Relaxed structures from a DFT study of the reaction Ga(CH3)2* → GaCH3* + CH3* (decomposition of an adsorbed fragment; the group's CH3 moves to a surface Al atom that is three or more bonds from its site, and its Ga atom bonds to a surface As atom that is two bonds from its site) at two bonded surface atoms (Al-CH3 and As-Ga(CH3)2) on otherwise clean AlAs(110)

They can include metastable forms and reference structures, such as a clean host or a free molecule. Learned potentials proposed many of the starting structures, and made any amorphous part.

A slab (Al30As30C3GaH21), relaxed in r2SCAN+rVV10 with the first 24 atoms held:
85
Lattice="12.0183 0 0 0 11.331 0 0 0 27.5" pbc="T T F"
H 0 0.912 6
H 4.006 0.912 6
H 8.012 0.912 6
H 2.003 3.366 6.041
H 6.009 3.366 6.041
H 10.015 3.366 6.041
H 0 6.578 6
H 4.006 6.578 6
H 8.012 6.578 6
H 2.003 9.031 6.041
H 6.009 9.031 6.041
H 10.015 9.031 6.041
Al 0 0 7.29
Al 4.006 0 7.29
Al 8.012 0 7.29
As 2.003 4.249 7.29
As 6.009 4.249 7.29
As 10.015 4.249 7.29
Al 0 5.665 7.29
Al 4.006 5.665 7.29
Al 8.012 5.665 7.29
As 2.003 9.915 7.29
As 6.009 9.915 7.29
As 10.015 9.915 7.29
As 0 1.345 9.317
As 4.008 1.344 9.318
As 8.012 1.348 9.315
Al 2.005 2.756 9.254
Al 6.009 2.765 9.269
Al 10.014 2.762 9.268
As 0.001 7.019 9.315
As 4.008 7.003 9.329
As 8.011 7.012 9.317
Al 2.013 8.424 9.269
Al 6.004 8.423 9.265
Al 10.012 8.425 9.263
As 2.008 4.189 11.256
As 6.009 4.165 11.294
As 10.012 4.168 11.297
Al 4.022 5.608 11.337
Al 8.005 5.597 11.299
Al 12.011 5.598 11.29
As 2.006 9.809 11.31
As 6.013 9.811 11.3
As 10.011 9.812 11.297
Al 4.013 11.237 11.284
Al 8.01 11.247 11.284
Al 12.017 11.231 11.277
Al 2.016 2.748 13.239
As 4.028 1.362 13.276
As 7.999 1.368 13.272
As 12.012 1.359 13.265
As 0.011 7.033 13.306
As 8.003 7.023 13.313
Al 6.01 2.829 13.383
Al 10.005 2.777 13.355
As 4.011 6.969 13.365
Al 2.054 8.439 13.399
Al 5.976 8.436 13.381
Al 10.007 8.444 13.378
Al 11.894 5.181 14.839
Al 8.009 10.861 14.829
Al 12.006 10.859 14.839
Al 7.969 5.162 14.862
Al 4.02 10.866 14.856
As 2.03 4.157 15.271
Al 4.153 5.573 15.419
As 6.022 3.979 15.519
As 9.967 3.971 15.521
As 2 9.72 15.514
As 6.018 9.693 15.509
As 10.01 9.687 15.504
H 11.454 1.498 16.593
H 4.434 1.646 16.631
Ga 1.918 2.239 16.747
C 3.965 6.572 17.09
H 3.052 7.173 17.114
H 4.807 7.252 17.242
C 0.202 1.541 17.371
C 3.645 1.575 17.384
H 0.327 0.563 17.839
H 3.561 0.555 17.763
H 3.94 5.881 17.939
H 11.82 2.234 18.119
H 3.977 2.216 18.207

A slab (Al30As30C3GaH21), relaxed in r2SCAN+rVV10 with the first 24 atoms held:
85
Lattice="12.0183 0 0 0 11.331 0 0 0 27.5" pbc="T T F"
H 0 0.912 6
H 4.006 0.912 6
H 8.012 0.912 6
H 2.003 3.366 6.041
H 6.009 3.366 6.041
H 10.015 3.366 6.041
H 0 6.578 6
H 4.006 6.578 6
H 8.012 6.578 6
H 2.003 9.031 6.041
H 6.009 9.031 6.041
H 10.015 9.031 6.041
Al 0 0 7.29
Al 4.006 0 7.29
Al 8.012 0 7.29
As 2.003 4.249 7.29
As 6.009 4.249 7.29
As 10.015 4.249 7.29
Al 0 5.665 7.29
Al 4.006 5.665 7.29
Al 8.012 5.665 7.29
As 2.003 9.915 7.29
As 6.009 9.915 7.29
As 10.015 9.915 7.29
Al 10.009 2.753 9.249
As -0.001 1.339 9.33
As 4.019 1.348 9.315
As 8.001 1.346 9.315
Al 2.008 2.753 9.252
Al 6.009 2.772 9.271
As 0.004 7.021 9.305
As 4.01 6.996 9.341
As 8.006 7.01 9.33
Al 2.016 8.421 9.263
Al 6.001 8.425 9.273
Al 10.011 8.42 9.26
As 2.003 4.186 11.243
As 10.021 4.193 11.236
As 6.006 4.161 11.306
Al 0.008 5.617 11.292
Al 7.998 5.588 11.317
As 2.04 9.825 11.29
As 6.008 9.78 11.338
As 9.981 9.82 11.288
Al 0.002 11.196 11.276
Al 7.988 11.25 11.287
Al 4.03 11.255 11.288
Al 4.015 5.599 11.356
Al 10.038 2.778 13.231
As 0.018 7.12 13.208
As 0.004 1.339 13.295
As 3.997 1.389 13.281
As 8.012 1.39 13.271
Al 1.984 2.798 13.255
Al 5.999 2.813 13.388
As 3.985 6.898 13.432
As 8.02 6.945 13.388
Al 2.065 8.446 13.362
Al 5.969 8.366 13.423
Al 10.001 8.443 13.359
Al 12.014 10.776 14.814
Al 4.013 10.867 14.821
Al 8.002 10.862 14.803
Al 7.908 5.091 14.99
As 10.177 4.18 15.244
Al 0.021 5.827 15.246
As 1.872 4.165 15.262
Al 4.101 5.486 15.531
As 2.025 9.696 15.497
As 6.011 9.704 15.5
As 9.984 9.679 15.49
As 5.976 3.87 15.589
Ga 0.054 2.844 16.185
C 11.966 6.699 16.998
H 11.012 7.211 17.148
H 0.742 7.438 17.127
C 3.97 6.544 17.164
H 3.108 7.215 17.154
H 4.864 7.162 17.292
H 11.036 0.819 17.371
C 11.924 1.432 17.528
H 0.799 0.807 17.554
H 0.057 5.956 17.795
H 3.887 5.891 18.037
H 11.825 1.94 18.492

A slab (Al30As30C3GaH21), relaxed in r2SCAN+rVV10 with the first 24 atoms held:
85
Lattice="12.0183 0 0 0 11.331 0 0 0 27.5" pbc="T T F"
H 0 0.912 6
H 4.006 0.912 6
H 8.012 0.912 6
H 2.003 3.366 6.041
H 6.009 3.366 6.041
H 10.015 3.366 6.041
H 0 6.578 6
H 4.006 6.578 6
H 8.012 6.578 6
H 2.003 9.031 6.041
H 6.009 9.031 6.041
H 10.015 9.031 6.041
Al 0 0 7.29
Al 4.006 0 7.29
Al 8.012 0 7.29
As 2.003 4.249 7.29
As 6.009 4.249 7.29
As 10.015 4.249 7.29
Al 0 5.665 7.29
Al 4.006 5.665 7.29
Al 8.012 5.665 7.29
As 2.003 9.915 7.29
As 6.009 9.915 7.29
As 10.015 9.915 7.29
Al 10.011 2.751 9.248
As 0 1.338 9.33
As 4.018 1.347 9.314
As 8.001 1.346 9.314
Al 2.008 2.754 9.252
Al 6.008 2.772 9.27
As 0.003 7.022 9.305
As 4.01 6.997 9.34
As 8.006 7.01 9.329
Al 2.016 8.421 9.262
Al 6.001 8.426 9.272
Al 10.01 8.42 9.259
As 2.003 4.188 11.241
As 10.021 4.191 11.235
As 6.006 4.163 11.303
Al 0.006 5.616 11.291
Al 7.999 5.588 11.315
As 2.039 9.824 11.289
As 6.007 9.78 11.336
As 9.98 9.819 11.288
Al 0 11.194 11.277
Al 7.989 11.249 11.284
Al 4.028 11.255 11.288
Al 4.015 5.6 11.355
Al 10.038 2.777 13.228
As 0.016 7.12 13.206
As 0.005 1.339 13.293
As 3.999 1.39 13.277
As 8.012 1.389 13.268
Al 1.984 2.797 13.252
Al 6.001 2.814 13.383
As 3.985 6.897 13.429
As 8.02 6.945 13.386
Al 2.064 8.445 13.361
Al 5.969 8.367 13.419
Al 10.001 8.446 13.36
Al 0.001 10.777 14.813
Al 4.019 10.868 14.817
Al 8.007 10.862 14.801
Al 7.904 5.088 14.986
As 10.174 4.177 15.241
Al 0.014 5.829 15.243
As 1.868 4.169 15.257
Al 4.095 5.484 15.527
As 2.031 9.697 15.495
As 6.016 9.704 15.496
As 9.99 9.683 15.492
As 5.972 3.869 15.586
Ga 0.052 2.845 16.18
C 11.948 6.707 16.992
H 0.654 7.52 17.084
C 3.957 6.534 17.164
H 3.03 7.111 17.21
H 10.957 7.131 17.173
H 4.788 7.241 17.241
H 10.994 0.858 17.391
H 0.762 0.75 17.483
C 11.92 1.42 17.509
H 0.138 5.989 17.793
H 3.992 5.875 18.037
H 11.901 1.918 18.483
